{"compound": "amorphous In-Ga-Zn oxide (In:Ga:Zn = 4:2:3)", "system": "In atom (with a share of the trapped electrons; neighbours O at 2.15, 2.16, 2.16, 2.27 and 2.52 Å; nearest metal In at 3.09 Å; 1.73 Å from the defect) at an O vacancy (charge 0; the missing O was bonded to 3 In and 1 Zn; nearest metals In at 1.7 Å, In at 2.1 Å, Zn at 2.4 Å, In at 2.7 Å and Zn at 3.1 Å)", "method": "LAK ΔSCF on r2SCAN geometries", "remark": "not checked against measurements; a learned potential made the glass; it may ionize in a larger cell", "In 3d core-level binding energy shift relative to the In average in the defect-free film [eV]": -0.69}
{"compound": "bare cubic TaN(100), distorted", "system": "etch step *NH + HCl(g) → Cl (on 1 Ta) + *NH-H (HCl splitting its H-Cl bond; once the site has reacted with 1 HCl), 1.54 nm² cell", "method": "rev-vdW-DF2//r2SCAN+rVV10", "remark": "not checked against measurements; a barrierless path may exist; its electronic state is in doubt; the ideal slab's distortion is peculiar to this cell", "ΔE‡ relative to the adsorbed state [eV]": 0.28, "transition-state energy relative to the separated reactants [eV]": 0.01, "reverse reaction barrier [eV]": 2.15, "overall activation barrier (maximum energy increase from any state to a subsequent one) [eV]": 0.28}
{"compound": "Si–N bond cleavage by H3PO4 together with H3O⁺ in the silicon nitride cluster model Si(NH2)2F-NHSiH3 in aqueous solution", "system": "associative reaction path, 1 M etchant as a preformed complex, 3 added explicit waters", "method": "PBE0-D3(BJ)/SMD//B3LYP-D4", "remark": "this method missed its lab check", "Gibbs free energy of association of the separated reactants into the reactant complex at 25 °C [kJ mol⁻¹]": -24.9, "free-energy difference at 25 °C (first intermediate, an adduct, minus separated reactants) [kJ mol⁻¹]": -52.0, "free energy of the second transition state (3 hydrogen transfers) with respect to the isolated reactants at 25 °C [kJ mol⁻¹]": -50.0, "Gibbs free energy of the second intermediate (adduct) relative to the separated reactants at 25 °C [kJ mol⁻¹]": -88.1, "Gibbs energy ΔG of transition state 3 (silicon–oxygen bond formation) at 25 °C with respect to the reactants at infinite separation [kJ mol⁻¹]": -39.0, "free energy of adduct intermediate IM3 with respect to the isolated reactants at 25 °C [kJ mol⁻¹]": -82.7}
{"compound": "bare monoclinic ZrO2(-111)", "system": "surface O atom (bonded to H and 2 Zr; 0.1 Å above the adsorbate-free surface's top heavy atom) beside reacted H2O2 (split into HO2 (on Zr) and H (on O)), coverage 0.75 per nm²", "method": "r2SCAN+rVV10", "remark": "other products may be lower", "r(O-H) [angstrom]": 0.96, "shortest O–Zr bond [angstrom]": 2.18, "longest O-Zr bond distance [angstrom]": 2.19}
{"compound": "Cu(111) (clean surface)", "system": "C atom (in CH3S; bonded to 3 H and S; one of 2 alike) of reacted Me2S2 (split into 2 × CH3S (on Cu)), surface coverage 1.14 nm⁻²", "method": "r2SCAN on r2SCAN+rVV10 geometries", "remark": "other products may be lower", "ground-state q_Bader(C) [e]": -0.16, "Bader charge of C with the core hole (hole charge included) [e]": -1.12, "core-hole-induced increase in the adsorbate's Bader electron count (overestimates CT)": 0.64}
{"compound": "H2O on CsCl-structured RuSi(110), mixed Ru/Si termination", "method": "rev-vdW-DF2", "remark": "this method missed its lab check on binding energies", "Gibbs free energy change on adsorption (harmonic) at 200 °C and 10 Pa [eV]": 0.61, "Gibbs free energy change on adsorption (harmonic) at 300 °C and 10 Pa [eV]": 0.82, "Gibbs free energy change on adsorption (harmonic) at 400 °C and 10 Pa [eV]": 1.02}
{"compound": "zinc-blende Si0.5Ge0.5", "system": "vacancy-F pair (V_Ge–F_i), an ordered alloy, charge -1, spin 1, about Cs symmetry, nucleus: Si with 4 Ge at 2.40 Å, 6.09 Å from the atom with the most spin, mean of 2 alike", "method": "DD-PBE0 on HSE06 geometries", "N↑ − N↓ in the atom's Voronoi cell [electrons]": 0.016}
{"compound": "sphalerite-type Al0.83Sc0.17N with La occupying 8.33% of the cation sublattice", "system": "no applied stress, one SQS realization with cell contents Al36Sc8La4N48", "method": "DFT-PBEsol", "remark": "not checked against measurements", "E − Ewz [meV per formula unit]": 66.4}
{"compound": "transfer of one CH3C(CH2)CH3 ligand from adsorbed Sc(CH3C(CH2)CH3)Br2 onto the Al/Sc-terminated Al3Sc(111) surface to leave adsorbed ScBr2", "method": "harmonic transition-state theory on RPBE//rev-vdW-DF2", "log10 k_fwd (s⁻¹) at 200 °C": 1.6, "log10 k_fwd (s⁻¹) at 300 °C": 3.4, "log10 k_fwd (s⁻¹) at 400 °C": 4.6, "log₁₀(k_−1/s⁻¹), reverse step, per site with θ = 1 for each reacting adsorbate, T = 300 °C": 5.7}
{"compound": "F atom elimination from CHF3 upon gas-phase electron capture to leave the CHF2⁻ anion", "method": "r2SCAN-D4//ωB97X-D3(BJ)", "remark": "not checked against measurements", "0 K thermochemical limit for the reaction [eV]": 4.80}
{"compound": "Cu_6/ZrN(100) (clean surface)", "system": "energetically preferred 3D or upright adsorption geometry", "method": "r2SCAN+rVV10", "shortest Cu-Cu internuclear distance in the cluster [angstrom]": 2.35, "shortest distance to a surface N atom [angstrom]": 1.97, "cluster net charge from Bader analysis [e]": -1.07, "cluster-projected net spin moment, Hirshfeld scheme [μB]": 0.0, "binding energy of the cluster to the surface, relative to the free cluster in the same frozen geometry (positive if bound) [eV]": 8.04}
{"compound": "Hf0.5Zr0.5O2:Ti (Pca2₁, Ti on 6.25% of cation sites)", "system": "coherently strained (111) film, -1% biaxial, disorder represented by one Hf15Zr15Ti2O64 quasirandom cell, single ferroelectric domain, 1-axis long, 3-axis parallel to the fluorite-referenced polarization", "method": "DFT-PBEsol", "remark": "not checked against measurements", "elastic stiffness constant C11 [GPa]": 386, "elastic stiffness constant C22 [GPa]": 388, "elastic stiffness constant C33 [GPa]": 373, "elastic stiffness constant C23 [GPa]": 128, "elastic stiffness constant C13 [GPa]": 117, "elastic stiffness constant C12 [GPa]": 154}
{"compound": "dissociation of adsorbed CH2CHCH into adsorbed CHCHCH and H on the N/Ti-terminated TiN(100) surface", "method": "harmonic transition-state theory on rev-vdW-DF2", "remark": "this method missed its lab check on barriers", "log10 k_fwd (s⁻¹) at 200 °C": -1.5, "log10 k_fwd (s⁻¹) at 300 °C": 0.8, "log10 k_fwd (s⁻¹) at 400 °C": 2.3, "log₁₀(k_−1/s⁻¹), reverse step, per site with θ = 1 for each reacting adsorbate, T = 300 °C": 9.2}
{"compound": "gaseous Mo(EtCp)2H2", "system": "name: bis(ethylcyclopentadienyl)dihydridomolybdenum", "method": "ωB97M-V//ωB97X-D3(BJ)", "cation relaxation energy (E_relaxed − E_neutral geometry) [eV]": -0.20}
{"compound": "surface reaction RuO(Me-amd)(ads) → Ru(Me-amd)(ads) + O(ads) on Ru(0001)", "system": "Me-amd: N,N'-dimethylacetamidinate", "method": "harmonic transition-state theory on r2SCAN+rVV10//rev-vdW-DF2", "remark": "the same calculation in rev-vdW-DF2 missed its lab check on barriers", "log10 k_fwd (s⁻¹) at 200 °C": 7.4, "log10 k_fwd (s⁻¹) at 300 °C": 8.4, "log10 k_fwd (s⁻¹) at 400 °C": 9.0, "log₁₀(k_−1/s⁻¹), reverse step, per site with θ = 1 for each reacting adsorbate, T = 300 °C": 6.0}
{"compound": "gaseous RhF2(NH2)⁺", "system": "quartet, cation of: amidodifluororhodium", "method": "ωB97X-D3(BJ)", "remark": "a ground state's spin is unsure", "Rh Hirshfeld charge [e]": 0.95, "minimum Hirshfeld charge on a single F atom [e]": -0.18, "maximum Hirshfeld atomic charge q_max(F) [e]": -0.16, "net charge on the amido ligand from Hirshfeld population analysis [e]": 0.39, "Hirshfeld spin population on the Rh atom": 1.65, "minimum stockholder (Hirshfeld) spin population at an individual F atom": 0.23}